Computed values

GeMoS$_{4}$ (Imma) by DFT (PBE) => calculated band gap 0.00 eV
Ga$_{5}$As$_{4}$Sb (R3m), [0001] axis strained uniaxially by +2.4% by DFT (PBEsol) => calculated band gap 0.00 eV
Pt3Zn3TlSn (Amm2) by DFT (PBE) => calculated band gap 0.00 eV
ZrSn$_{2}$O (Cmmm) by AM05 => calculated band gap 0.00 eV